r2SCAN gives Ti3NbSn2 [#164] (remark: metallic, and in good metals electrons carry most of the heat) a bulk over shear modulus of 2.23, a longitudinal sound speed of 5.31 km/s, a transverse sound speed of 2.81 km/s, a mean sound speed of 3.14 km/s, a Debye temperature of 356 K and a minimum lattice thermal conductivity of 0.88 W/(m K).
r2SCAN+U gives hexagonal SrMnO3 [#194] a bulk over shear modulus of 1.72, a longitudinal sound speed of 6.77 km/s, a transverse sound speed of 3.88 km/s, a mean sound speed of 4.31 km/s, a Debye temperature of 565 K and a minimum lattice thermal conductivity of 1.6 W/(m K).